First-principles data

Crystal & Symmetry & System & Method & Result \\
\hline
FLiNi₆O₆ & I4/mmm, No. 139 & - & PBE+U & net magnetic moment 0.00 μB/atom \\
NaCrSe2 & R-3m & on the lattice of NaCrS2 & GGA-PBEsol & mean distance to the nearest neighbour 2.528 Å; mean distance from the Se site to its 3 nearest neighbours 2.451 Å \\